compound	space group	system	method	remark	result
PbSn4SeTe4	I4/mmm, No. 139	-	DFT-PBEsol	-	atomic volume 30.5 Å^3/atom
AgCuGa2Se2Te2	C2	Sb substituting for Te, 1 in 10	DFT-PBEsol	-	substitution energy E_sub 0.95 eV
Ti2AgAl3	R-3m, No. 166	neutral Ag vacancy (V_{Ag}), calculated in a cell of 24 atoms	r2SCAN+SOC	doubtful	net spin magnetization integrated over the cell 8.145 μB; maximum local spin moment 0.929 μB
Ag8Ga	I4/mmm, No. 139	neutral Ga on the Ag site (Ga_{Ag}) (next to 10 Ag and 2 Ga), Ga-rich limit, 27-atom supercell	DFT-r2SCAN	-	E_form 0.05 eV
RbNiBr3 (rubidium nickel tribromide)	P6_3/mmc, No. 194	(11-20) facet, slab thickness = 7.2 Å	HSEsol	not the ground state	maximum local spin moment 1.631 μB
Ag3Cd2BiO6	C2/m	(010) surface, 15.2 Å film	v2-sregTM	-	density of states within about 0.2 eV of the Fermi energy 0.189 states/eV per atom
Rb2TiBrCl5	I4mm, No. 107	-	SOGGA	-	formation energy per atom -1.80 eV/atom
V2SnO6	Cm, No. 8	-	DFT-HSE06	doubtful: the cell and its end members may not have kept one structure	mixing energy relative to SnO2 and VO2 in the C2/m structure 9.233 meV per atom
HgZn5S6	P3m1, No. 156	P atom occupying a S lattice site (P_{S}) (site 5 of 6), site fraction 1/24	DFT-PBEsol	doubtful: the moment doesn't fit the electron count, so bands are partly filled on this k-mesh	net spin magnetization integrated over the cell 0.556 μB; maximum local spin moment 0.108 μB
CdI2-type vanadium dibromide	-	free-standing 2D crystal, N = 2 layers	DFT (LDA)	not the ground state	E_vac − E_VBM 4.61 eV
BaLa2ZnO5	I4/mcm, No. 140	Ca atom occupying a Ba lattice site (Ca_{Ba}), site fraction 1/4	PET-MAD-S 1.6 (machine-learned potential)	-	substitution energy E_sub 0.88 eV
Ba3Sn2O7	I4/mmm	V substituting for Sn, 1 in 4	DFT-HSE06	-	calculated ε(lowest unoccupied) − ε(highest occupied) 2.997 eV; net spin magnetization integrated over the cell 1 μB; maximum local spin moment 0.984 μB
InSb5Te9	P3m1, No. 156	neutral Te vacancy (V_{Te}) (site 3 of 9), 45-atom simulation cell, with respect to the elemental phases	DFT-HSE06	doubtful: it includes the strain energy of another functional's geometry	E_form 1.54 eV
Hf4ZrS6Se4	P3m1	neutral Zr-on-Hf antisite (site 2 of 4), 45-atom cell, from the pure elements	r2SCAN+D3(BJ)-ATM	-	E_form 0.00 eV
LiLuTe2	P-3m1, No. 164	-	SCAN+rVV10	-	calculated largest eigenvalue gap in the neighborhood of the Fermi level 1.273 eV; calculated ε(lowest unoccupied) − ε(highest occupied) 1.273 eV
MgPt5P	P4/mmm, No. 123	Se atom occupying a P lattice site (Se_{P}), site fraction 1/4	DFT-PBEsol	-	substitution energy E_sub 2.08 eV
Cs2MnBr6	-	thin film exposing the (111) face, ca. 12 Å thick, in the ordered crystal's own setting, outermost Cs sites occupied by Rb	DFT (LDA)	-	electron affinity 5.25 eV
BaPdAg2 (11-20)	R-3m, No. 166	slab thickness = 9.3 Å	DFT-r2SCAN	-	work function φ 3.34 eV
Fe4CoPt3	I4/mmm, No. 139	-	DFT-HSE06	doubtful: the cells may be in different spin or electronic states, so their differences needn't come from the stated change	density of states within about 0.2 eV of the Fermi energy 0.258 states/eV per atom; spin polarization ratio near the Fermi energy -30.57 %; maximum local spin moment 3.530 μB
YZr3N4	Cmmm	neutral N vacancy (next to 2 Y and 4 Zr), 32-atom cell	HISS	-	density of states within about 0.4 eV of the Fermi energy 0.243 states/eV per atom
OsCd2C6N6	P-31m, No. 162	neutral Cd vacancy (V_{Cd}), 30-atom simulation cell, with respect to the elemental phases	DFT-PBEsol	-	E_form 5.21 eV
Ta2Te2Se	C2/m, No. 12	-	r2SCAN+D3(BJ)	-	mean interlayer d-spacing 6.956 angstrom
Cd4ZnSTe4	R3m, No. 160	-	DFT-r2SCAN	-	formation energy per atom -0.58 eV/atom
TaWMo2N4	P-3m1, No. 164	Ti atom occupying a Mo lattice site (Ti_{Mo}), site fraction 1/8	DFT-PBEsol	-	substitution energy E_sub -3.26 eV
Ga4NP2As	Pmm2, No. 25	neutral Ga vacancy (V_{Ga}) (next to 4 P), 32-atom simulation cell, with respect to the elemental phases	AM05	doubtful: it includes the strain energy of another functional's geometry	E_form 3.82 eV
LaLuAl2O6	P4/mmm, No. 123	-	MACE-MPA-0 (machine-learned potential)	-	mixing energy relative to LaAlO3 and LuAlO3 in the Pm-3m structure 13.55 meV per atom
Ba2ZnSi3	Fmmm	-	r2SCAN+SOC	-	density of states within about 0.4 eV of the Fermi energy 0.391 states/eV per atom
CaScTiPt2	I-4m2	(100) surface, 6.6 Å film	DFT-HSE06	-	calculated Eg 0.00 eV
Sr4YTe5 (110)	I4/m, No. 87	slab thickness = 21.7 Å	DFT-PBEsol	-	density of states within about 0.2 eV of the Fermi energy 0.315 states/eV per atom
NbNiGe	Pnma, No. 62	-	SevenNet-0 (machine-learned potential)	-	atomic volume 14.5 Å^3/atom
ScPdGa (11-20)	P-6m2, No. 187	slab thickness = 6.5 Å	DFT-PBEsol	-	work function φ 4.39 eV
HfSn4SSe9	-	Cl atom occupying a Se lattice site (Cl_{Se}) (site 2 of 9) in a sheet, site fraction 1/18	mBEEF	-	calculated largest eigenvalue gap in the neighborhood of the Fermi level 0.678 eV; calculated ε(lowest unoccupied) − ε(highest occupied) 0.000 eV